{"formula": "NH3 on EtCp-precovered Ru(0001) (1.9 EtCp/nm²)", "case": "1.59 nm² surface supercell", "xc": "rev-vdW-DF2", "shortest N–Ru bond length between adsorbate and surface [Å]": 2.22, "longest N-H bond length in the adsorbate [Å]": 1.03}